Computed values

## LiC2O2 in C2/m
AFQMC results
cohesive energy: 5.555 eV/atom

## CaO
AFQMC results
cohesive energy: 5.520 eV/atom
expt.: cohesive energy 1062.5 kJ/mol (298.15 K, enthalpy of atomisation at 298 K)

## tetragonal Cs<sub>2</sub>MgH<sub>4</sub> in I4/mmm
AFQMC results
cohesive energy: 2.128 eV/atom

## tetragonal Li<sub>2</sub>GeMoN<sub>4</sub> in I-4
AFQMC results
cohesive energy: 4.608 eV/atom

## rhombohedral ordered Mg<sub>0.5</sub>Zn<sub>0.5</sub>S in R-3m
AFQMC results
cohesive energy: 3.293 eV/atom

## KAlBiH in P3m1
AFQMC results
cohesive energy: 2.696 eV/atom

## BiSeCl in P3m1
AFQMC results
cohesive energy: 2.923 eV/atom

## GaAl2BN4 in Pm
AFQMC results
cohesive energy: 5.540 eV/atom

## trigonal ordered CdS<sub>0.5</sub>Te<sub>0.5</sub> in P3m1
AFQMC results
cohesive energy: 2.523 eV/atom

## monoclinic Al<sub>2</sub>Si<sub>2</sub>SO<sub>5</sub> in Cm
AFQMC results
cohesive energy: 5.930 eV/atom

## rhombohedral KIO<sub>3</sub>
AFQMC results
cohesive energy: 3.082 eV/atom

## tetragonal AlBP<sub>2</sub> in P-4m2
AFQMC results
cohesive energy: 4.547 eV/atom

## tetragonal KAuC<sub>2</sub> in P4/mmm
AFQMC results
cohesive energy: 4.723 eV/atom

## monoclinic TlBr<sub>2</sub>I in C2/m
AFQMC results
cohesive energy: 2.184 eV/atom

## AlSiTe in R-3m
AFQMC results
cohesive energy: 3.907 eV/atom

## tetragonal TlInTeS<sub>4</sub> in I-4
AFQMC results
cohesive energy: 3.027 eV/atom

## Zn2C3 in C2/m
AFQMC results
cohesive energy: 4.463 eV/atom

## trigonal KNaAsH in P3m1
AFQMC results
cohesive energy: 2.230 eV/atom

## monoclinic InGaBP<sub>3</sub> in Cm
AFQMC results
cohesive energy: 3.959 eV/atom

## SiBr4 in I-42m
AFQMC results
cohesive energy: 2.995 eV/atom